{"compound": "hydrogen-passivated Ge(100)-2×1 surface with a single H on every dimer atom", "system": "Cl atom (in ClFH; bonded to H and F) of reacted ClF3 (split into ClF (on H) and 2 × F (on Ge)), areal coverage of 0.78 per square nanometer", "method": "r²SCAN on r²SCAN+rVV10 geometries", "remark": "other products may be lower", "net Bader charge of the chlorine atom in the ground state [e]": 0.14}
{"compound": "Ti2N", "space_group": "P42/mnm", "system": "Cl migration by the interstitial mechanism, at rest Cl takes a site of N and pushes that atom out, at the highest saddle for diffusion in three dimensions, Cl next to 6 Ti, host N displaced off the lattice sites", "method": "r2SCAN meta-GGA", "q_Bader(Cl) [e]": -1.57, "Bader atomic volume of chlorine [Å3]": 17.2}
{"compound": "bare diamond(100), with symmetric dimers (2×1)", "system": "Cl atom (in BCl2; bonded to B; one of 2 alike) of reacted BCl3 (split into BCl2 (on C) and Cl (on C)), coverage 0.99 per nm²", "method": "r²SCAN on r²SCAN+rVV10 geometries", "remark": "other products may be lower", "net Bader charge of the chlorine atom in the ground state [e]": -0.68, "QTAIM charge of Cl in the presence of the core hole, including the hole's charge [e]": 0.03, "Bader electron gain ΔN of the adsorbate in response to core ionization (overestimates the transferred charge)": 0.26}
{"compound": "(0001) face of wurtzite-structure ZnO after hydroxylation, carrying 5.6 OH bridges per nm²", "system": "Cl atom (bonded to O and Zn of the surface; accepting an H bond from O) of reacted Cl2 (split into Cl (on Zn) and Cl (on O and Zn)), areal coverage of 0.92 per square nanometer", "method": "r²SCAN on r²SCAN+rVV10 geometries", "remark": "the slab has an unscreened polarization field; other products may be lower", "net Bader charge of the chlorine atom in the ground state [e]": 0.10}
{"compound": "hydroxylated (-111) facet of m-HfO2 bearing 2.3 terminal and 2.3 bridging OH groups plus 2.3 adsorbed H2O per nm²", "system": "Cl atom (bonded to Mo; accepting 2 H bonds from O) of intact adsorbed MoO2Cl2, areal coverage of 0.76 per square nanometer", "method": "r²SCAN on r²SCAN+rVV10 geometries", "remark": "a bond of the surface opens", "net Bader charge of the chlorine atom in the ground state [e]": -0.67, "QTAIM charge of Cl in the presence of the core hole, including the hole's charge [e]": 0.02, "Bader electron gain ΔN of the adsorbate in response to core ionization (overestimates the transferred charge)": 0.21}
{"compound": "bare Si0.5Ge0.5(100), with buckled dimers (p(2×2))", "system": "Cl atom (bonded to Al, and to Si of the surface) of intact adsorbed AlCl3, coverage 0.82 per nm²", "method": "r²SCAN on r²SCAN+rVV10 geometries", "remark": "one random arrangement of the alloy", "net Bader charge of the chlorine atom in the ground state [e]": -0.79, "QTAIM charge of Cl in the presence of the core hole, including the hole's charge [e]": -0.09, "Bader electron gain ΔN of the adsorbate in response to core ionization (overestimates the transferred charge)": 0.27}
{"compound": "O-precovered Ru(0001) (0.25 ML, hcp sites, 2×2)", "system": "Cl atom (bonded to Si; one of 2 alike) of intact adsorbed SiMeCl3, areal coverage of 0.99 per square nanometer", "method": "r²SCAN on r²SCAN+rVV10 geometries", "remark": "at best metastable, as a reacted form is lower; the hole is probably overscreened in this small cell; a charge-transfer final state, so the main line may lie higher", "QTAIM charge of Cl in the presence of the core hole, including the hole's charge [e]": -0.09, "Bader electron gain ΔN of the adsorbate in response to core ionization (overestimates the transferred charge)": 0.52}
{"compound": "bare α-quartz SiO2(0001), closed by siloxane bridges", "system": "Cl atom (bonded to Al) of intact adsorbed AlMe2Cl, areal coverage of 0.70 per square nanometer", "method": "r²SCAN on r²SCAN+rVV10 geometries", "net Bader charge of the chlorine atom in the ground state [e]": -0.82, "QTAIM charge of Cl in the presence of the core hole, including the hole's charge [e]": 0.01, "Bader electron gain ΔN of the adsorbate in response to core ionization (overestimates the transferred charge)": 0.06}
{"compound": "ZrO2(-111) (monoclinic, clean surface)", "system": "Cl atom (bonded to Si, and to Zr of the surface; Cl-Si 2.15 Å, Cl-surface Zr 2.81 Å) of intact adsorbed SiHCl3, areal coverage of 0.75 per square nanometer", "method": "r²SCAN on r²SCAN+rVV10 geometries", "remark": "at best metastable, as a reacted form is lower", "net Bader charge of the chlorine atom in the ground state [e]": -0.73, "QTAIM charge of Cl in the presence of the core hole, including the hole's charge [e]": 0.00, "Bader electron gain ΔN of the adsorbate in response to core ionization (overestimates the transferred charge)": 0.19}
{"compound": "adsorbate-free hexagonal La2O3(0001)", "system": "Cl atom (bonded to Hf, and to La of the surface; one of 2 alike) of intact adsorbed HfCl4, areal coverage of 0.83 per square nanometer", "method": "r²SCAN on r²SCAN+rVV10 geometries", "remark": "a little less sure, as it converged slowly", "QTAIM charge of Cl in the presence of the core hole, including the hole's charge [e]": 0.05, "Bader electron gain ΔN of the adsorbate in response to core ionization (overestimates the transferred charge)": 0.15}
{"compound": "uncovered (110) face of tungsten", "system": "Cl atom (in Cl2Nb; bonded to Nb, and to W of the surface; one of 2 alike) of reacted NbCl5 (split into Cl2Nb (on W) and 3 × Cl (on W)), areal coverage of 0.88 per square nanometer", "method": "r²SCAN on r²SCAN+rVV10 geometries", "remark": "other products may be lower", "net Bader charge of the chlorine atom in the ground state [e]": -0.64, "QTAIM charge of Cl in the presence of the core hole, including the hole's charge [e]": -0.07, "Bader electron gain ΔN of the adsorbate in response to core ionization (overestimates the transferred charge)": 0.74}
{"compound": "bare bixbyite In2O3(111)", "system": "Cl atom (bonded to 2 In of the surface) of reacted ZrCl4 (split into Cl3Zr (on In and O) and Cl (on In)), coverage 0.56 per nm²", "method": "r²SCAN on r²SCAN+rVV10 geometries", "remark": "other products may be lower", "net Bader charge of the chlorine atom in the ground state [e]": -0.66, "QTAIM charge of Cl in the presence of the core hole, including the hole's charge [e]": 0.02, "Bader electron gain ΔN of the adsorbate in response to core ionization (overestimates the transferred charge)": 0.27}